Simulation summary

DFT-PBEsol predicts that HfTi2VO8 (Immm) has an aggregate compressional wave velocity V_P of 7.918 km/s, a S-wave velocity of the polycrystalline material of 4.229 km/s and a θ_D from the mean sound velocity of 638.6 K.